1. Pd9Ag2Sn (P4/mmm): DFT (r2SCAN) V/N 16 A^3/atom
2. C3H8N10O4 (P-1, no. 2): r²SCAN+rVV10 elastic stiffness C11 27.3 GPa, elastic stiffness C12 8.8 GPa, elastic stiffness C13 15.1 GPa, elastic stiffness C22 50.4 GPa, elastic stiffness C23 16.0 GPa, elastic stiffness C33 29.6 GPa